Calculations on Rh5GaB2 (Immm) with r²SCAN yield a universal anisotropic index of 1.5. Calculations on tetragonal Al₄Cr (I4/m) with r²SCAN yield a universal anisotropic index of 0.76. Calculations on hexagonal GaAuCr₄C₂ (P6̄m2) with r²SCAN yield a universal anisotropic index of 0.06. Calculations on orthorhombic RuMnV₆ (Amm2) with r²SCAN yield a universal anisotropic index of 1.7. With r²SCAN, we obtain for orthorhombic Pt₂ErSi (Pnma) a universal anisotropic index of 0.44. Calculations on Sc6GeS4 (Cmcm) with r²SCAN yield a universal anisotropic index of 0.63. With r²SCAN, we obtain for Fe3RhPd2 (Cmmm) a universal anisotropic index of 0.83. Calculations on MnCuAuZn (F-43m) with r²SCAN yield a universal anisotropic index of 76. Calculations on Sr2Zn4GaSi3 (P-4m2) with r²SCAN yield a universal anisotropic index of 0.19. With r²SCAN, we obtain for V4AuC2As (P-6m2) a universal anisotropic index of 0.03. With r²SCAN, we obtain for tetragonal AlGaNi₄Mn₂ (P4/mmm) a universal anisotropic index of 3.5. With r²SCAN, we obtain for hexagonal Ni₃YSi₂ (P6/mmm) a universal anisotropic index of 0.10.